Simulation summary

- amorphous silicon oxycarbide with 9% C and without H, containing one interstitial Ga atom, q = +1, EF = Eg/2 above the VBM, average of the lowest-energy sites of all cells: r²SCAN (remark: not checked against measurements; the glass is a bond-switching model) incorporation energy with respect to bulk Ga 1.00 eV, incorporation energy relative to an isolated Ga atom -1.84 eV
- the reaction Nb(CH3O)5* + H* → Nb(CH3O)4* + CH3OH* on Si-terminated NbSi2(10-12): rev-vdW-DF2 (remark: this method missed its lab check; the barrier may be far too high, as the path may not begin at the reactant's lowest pose) activation energy relative to the separately adsorbed reactants 1.40 eV
- Y₃SnC (space group #221), crystal structure from r2SCAN: HSE06 + Boltzmann transport with a constant mean free path (remark: the same calculation in r2SCAN missed its lab check) Hall carrier concentration nH at 295 K (from the magnitude of the mean RH) 0.836 ×10²² cm⁻³, μH(295 K) per nm of mean free path 3.40 cm²/(V s)
- SiH₃ on β-Si₃N₄(0001) with surface coverages of 6.0 NH₂/nm² and 6.0 NH/nm², adsorbed as the whole molecule, 0.67 per square nanometre: HSE06-D3//r2SCAN+rVV10 (remark: not checked against measurements) adsorption energy (negative if bound) -0.32 eV
- product complex of the gas-phase protolysis Ni(CH2CHCH2)Cp + HI → Ni(CH2CHCH2)I + CpH, calculated as a singlet: PW6B95-D3(BJ)//ωB97X-D3(BJ) (remark: not checked against measurements) ΔH(298 K) relative to separated reactants -56.0 kJ mol⁻¹
- ring-closed CH(SiCl₃)CHCHCHCH adsorbed on the silicon-terminated (110) face of Mo₃Si: optB88-vdW//rev-vdW-DF2 (remark: the same calculation in rev-vdW-DF2 missed its lab check) adsorption energy E_ads (negative = bound) -0.89 eV, E_f (vs. HCl(g), SiH₄(g), CH₄(g), H₂(g)) 2.43 eV
- amorphous HfO₂ surface bearing 6.7 OH groups per nm², trimethoxy(propyl)silane adsorbed, slab cell with a surface area of 1.19 nm²: transition-state theory on ωB97M-V//r2SCAN+rVV10 (remark: not checked against measurements; one patch of a glass that a learned potential made) Arrhenius activation energy of molecular desorption at 250 °C 1.55 eV, 150 °C rate constant for desorption as the intact molecule, as log10(k/s⁻¹) 2.2, 250 °C rate constant for desorption as the intact molecule, as log10(k/s⁻¹) 5.7, 350 °C rate constant for desorption as the intact molecule, as log10(k/s⁻¹) 8.1, 450 °C rate constant for desorption as the intact molecule, as log10(k/s⁻¹) 9.8
- Ca-Ge co-doped wurtzite GaN with 8.33% Ca and 8.33% Ge on the cation sites, σ = 0, single SQS configuration, Ga₄₀Ca₄Ge₄N₄₈: r2SCAN+rVV10 effective coordination number around Ga 3.9, average bond length of Ga 1.946 Å, effective coordination number around Ca 4.0, average bond length of Ca 2.239 Å, effective coordination number around Ge 3.9, average bond length of Ge 1.891 Å
- the reaction Ru(cymene)(chd)* → Ru(cymene)* + chd* on Ru(0001) precovered with 5.0 H per nm², 1.59 nm² cell, chd: 1,3-cyclohexadiene, cymene: p-cymene: harmonic transition-state theory on rev-vdW-DF2 (remark: this method missed its lab check on clean surfaces' barriers; the search may have missed a lower arrangement of the layer; the path may rise further; only an estimate, as no saddle converged; may be too fast, as any rise to the separated fragments isn't counted) base-10 logarithm of the forward reaction rate constant in s⁻¹ at 200 °C 1.4, base-10 logarithm of the forward reaction rate constant in s⁻¹ at 300 °C 3.4, base-10 logarithm of the forward reaction rate constant in s⁻¹ at 400 °C 4.8
- the gas-phase ion-pair formation e⁻ + Mo(O)H2 → MoH2⁺ (rearranged) + O⁻ + e⁻: PBE0-D3(BJ)//ωB97X-D3(BJ) (remark: not checked against measurements) 0 K thermochemical threshold energy 11.91 eV
- CO₂(ads) on CoAl(110) with Al/Co termination: optB88-vdW//rev-vdW-DF2 (remark: the same calculation in rev-vdW-DF2 missed its lab check on binding energies) adsorption Gibbs free energy ΔG_ads(T, p) at T = 200 °C and p = 10 Pa, harmonic approximation 0.26 eV, adsorption Gibbs free energy ΔG_ads(T, p) at T = 300 °C and p = 10 Pa, harmonic approximation 0.51 eV, adsorption Gibbs free energy ΔG_ads(T, p) at T = 400 °C and p = 10 Pa, harmonic approximation 0.75 eV
- ZB AlN containing 25% yttrium (cation basis), σ = 0, single SQS configuration, Al₃₆Y₁₂N₄₈: r²SCAN (remark: not checked against measurements) energy difference from the wurtzite phase, E − E_wurtzite 117.0 meV per formula unit
- gas-phase reaction Bi(NHMe)3 → Bi(NHMe)2 + NHMe: ωB97M(2)//PBE0-D3(BJ) (remark: not checked against measurements) enthalpy of bond dissociation at 298 K 221.5 kJ mol⁻¹
- rutile germanium dioxide (space group #136), S-for-O substitution (S_O), charge state 0, orientational average: HSE06 (partly with r2SCAN force constants) + T-matrix and Boltzmann transport (remark: the same calculation in r2SCAN missed its lab check) κ_lat(300 K) at a defect concentration of 1×10¹⁷ cm⁻³ 52.4 W/mK, lattice component of the thermal conductivity at 300 K with 1 × 10¹⁸ defects per cm³ 52.3 W/mK, phonon thermal conductivity at 300 K and a defect density of 1 × 10¹⁹ cm⁻³ 50.7 W/mK, kph (300 K, defect conc. 1e20 cm⁻³) 41.7 W/mK, κph (T = 300 K, n_def = 1 × 10²¹ cm⁻³) 21.5 W/mK
- amorphous oxide of In and Ga in the atomic ratio 1:2, Ga atom (bonded to 5 O; to 6 O without the defect; 3.62 Å from the defect) at interstitial H (charge -1; as a hydroxyl; nearest metals Ga at 2.4 Å, In at 2.5 Å, In at 2.8 Å, Ga at 2.9 Å and Ga at 3.0 Å): r²SCAN (remark: not checked against measurements; a learned potential made the glass; it may ionize in a larger cell; metals trap two of the electrons, and in HSE06 such forms are almost never as stable as charge +1; without the cell's charged background, about 0.2 eV higher per unit of positive charge; with the core hole its sign may differ) initial-state Ga 1s binding energy relative to the average for gallium in the defect-free film 0.32 eV, initial-state Ga 1s core-level shift (CLS) from the same atom's binding energy in the pristine structure -0.24 eV
- TiO₂ (anatase, 8 f.u. cell, 1 Si in place of Ti), (101) film at -2% biaxial strain, space group Cm, the ideal anatase cell's axes: r2SCAN+rVV10 (remark: not checked against measurements) a 3.769 Å, lattice constant b 3.657 Å, length of lattice vector c 9.381 Å, formula-unit volume 32.29 Å³, max(abs(α − 90°), abs(β − 90°), abs(γ − 90°)) 2.5 °
- gaseous bis(acetylacetonato)zinc (Zn(acac)2), C atom (bonded to H and 2 C; one of 2 alike), isolated molecule: r2SCAN+rVV10 C-H bond distance 1.08 Å, bond distance R(C–C) 1.40 Å
- magnesium oxide, P-for-O substitution (P_O), charge 0, spin 1/2, about D3d symmetry, nucleus: O with 6 Mg at 2.06 to 2.15 Å, 3.08 Å from the atom with the most spin, mean of 6 alike: r2SCAN on HSE06 geometries nuclear quadrupole coupling constant of ¹⁷O 1.20 MHz, site spin magnetisation (Voronoi-cell integration) -0.003 electrons
- diamond cubic Si (space group Fd-3m), B on Si's site next to interstitial Li, charge 0, C3v symmetry: RPBE at r2SCAN's lattice average B–Si bond length (4 bonds of the defect B, 64-site supercell, single k-point) 2.122 Å, bond length r(Li–B) at the defect centre (64-site cell, one-point Brillouin-zone sampling) 2.224 Å
- clean (110) surface of InP, surface In atom (bonded to 3 P, and to Br of the adsorbate; 0.2 Å below the adsorbate-free surface's top heavy atom) beside reacted HBr (split into Br (on In) and H (on P)), θ = 0.68 nm⁻²: HSE06 ΔSCF on r2SCAN+rVV10 geometries (remark: its lab check passed, but had no case like this; other products may be lower) In 3d5/2 core-level shift with respect to the substrate line -0.32 eV
- amorphous SiO₂ bearing 4.1 OH groups per square nanometer, C atom (in C6H20AlN3; bonded to 3 H and N; C-N 1.45 Å; one of 2 alike) of reacted Al(NMe2)3 (turned into C6H20AlN3 (with H2 from the slab, on O)), θ = 0.69 nm⁻²: HSE06 ΔSCF on r2SCAN+rVV10 geometries (remark: not checked against measurements; one small patch, and a learned potential made the glass; the surface is metastable, as it has a lower form; other products may be lower) C 1s core-level shift vs. C bonded to 3 H and N in gaseous tris(dimethylamido)aluminum 0.05 eV
- an interstitial O2 molecule in amorphous In-Zn oxide (In:Zn = 1:2), at a site beside a void where it rests at charge 0 as a triplet O2 molecule, with O bonded to no metal, and O bonded to no metal, Fermi level at the conduction band minimum, against O2 gas: HSE06 (relaxed in HSE06) (remark: a learned potential made the glass; not checked against measurements, and a related check on crystals missed; without dispersion; one site in one model) E_form, charge state 0 1.27 eV, E_form, charge state -1 0.68 eV, E_form, charge state -2 -0.05 eV
- intermediate in the aqueous cleavage of the Si-Cl bond of Si(SiH3)3-Cl (a cluster model of silicon after a halogen's etch) by NH3, 3 further explicit waters, etchant at 1 mol/L, associative path; at this point: adduct: B3LYP-D4/C-PCM distance between the central Si and the leaving Cl 2.759 Å, Si-N bond length (entering group) 1.941 Å, angle subtended at the central atom by the added group and the leaving group 176 °
- clean (110) surface of NiAl, Cl atom (in Cl4W; bonded to W, and to Al of the surface; one of 4 alike) of reacted WCl6 (split into Cl4W (on Al and Ni) and 2 × Cl (on Al and Ni)), θ = 1.08 nm⁻²: r2SCAN ΔSCF on r2SCAN+rVV10 geometries (remark: its lab check passed, but had no case like this; other products may be lower) Cl 2p3/2 XPS peak position on a Fermi-referenced binding-energy scale calibrated with one measured line 198.79 eV
- adsorbed C₂H₆ on Si-terminated CoSi₂(111): rev-vdW-DF2 (remark: this method missed its lab check on binding energies) adsorption Gibbs free energy ΔG_ads(T, p) at T = 200 °C and p = 10 Pa, harmonic approximation 0.74 eV, adsorption Gibbs free energy ΔG_ads(T, p) at T = 300 °C and p = 10 Pa, harmonic approximation 0.92 eV, adsorption Gibbs free energy ΔG_ads(T, p) at T = 400 °C and p = 10 Pa, harmonic approximation 1.10 eV
- amorphous InGaZnO4 (cooled at 270 K/ps), random atom, defect-free: HSE06 ΔSCF on r2SCAN geometries (remark: not checked against measurements; a learned potential made the glass) average In 3d binding energy shift of 16 sites with respect to the In average in the defect-free film 0.09 eV, In 3d core-level binding energy shift relative to the In average in the defect-free film (minimum over 16 sites) -0.29 eV, shift in In 3d core-electron binding energy (ΔCEBE) from the In average of the film without defects, maximum of 16 sites 0.58 eV, In 3d XPS BE shift variability between sites (1 SD, n = 16) 0.25 eV, In 3d XPS binding-energy shift from the element's average in the defect-free film (mean over the 10 sites 5-fold coordinated by O) 0.19 eV, In 3d XPS binding-energy shift from the element's average in the defect-free film (mean over the 6 sites 6-fold coordinated by O) -0.09 eV
- free-standing hexagonal BN monolayer with one N atom replaced by Co: r2SCAN+rVV10 with spin–orbit coupling (remark: such values missed their lab check) (+/0) defect level above the top of the valence band 0.50 eV, (+1/0) charge transition level relative to the vacuum level -5.54 eV, (0/-) defect level above the top of the valence band 4.25 eV, (0/-1) charge transition level relative to the vacuum level -1.79 eV
- boron arsenide (space group #216), 90° partial dislocation of Shockley type, Burgers vector 1/6⟨112⟩, line along ⟨110⟩, glide plane (111), core structure: glide set, with the single-period reconstruction, dipole array with cores 16 Å apart: r²SCAN (remark: this method missed its lab check; the cell has little or no gap, so it may not be converged) relative core energy ΔE_core (vs the r2SCAN ground-state core, mean of As and B cores) 0.045 eV/Å
- oxygen vacancy near the a-ZrO₂/a-SiO₂ interface, distance to interface 1 = 5.6 Å, in a-ZrO₂, Zr coordination number 3: TASK (remark: one site in one model; a lower structure may be missing; the same calculation in HSE06 missed its lab check) spacing of the (q/q−1) and (q+1/q) charge transition levels, U_eff = ε(q/q−1) − ε(q+1/q), at q = +1 0.62 eV
- SrTiO₃ (perovskite, 8 f.u.) with In-for-Ti substitution (×2) and O vacancy (×1), most favorable arrangement found, cell and ions relaxed, space group P1, referred to pseudo-cubic axes a ≤ b ≤ c: PBEsol on r2SCAN+rVV10 geometries (remark: not checked against measurements) mean Born dynamical charge of strontium in the a direction 2.46 e, mean Born charge of strontium in the b direction 2.58 e, average Born effective charge of Sr along the c axis 2.54 e, mean Born dynamical charge of indium in the a direction 3.89 e, mean Born charge of indium in the b direction 3.29 e, average Born effective charge of In along the c axis 4.18 e
- wurtzite Al₀.₇₅Sc₀.₂₅N doped with 2.08% Y on the cation sites, σ = 0, single SQS configuration, Al₃₅Sc₁₂YN₄₈: GGA-PBEsol stiffened longitudinal acoustic velocity along c 8.88 km/s
- Al–Cl bond cleavage in Al(CH₃CH(CH₂)CH₃)3Cl* to give Al(CH₃CH(CH₂)CH₃)3* and Cl* on the Al-terminated (110) surface of Al₃Ta: rev-vdW-DF2 (remark: this method puts whole depositions too far uphill) ΔrE for separately adsorbed species 0.15 eV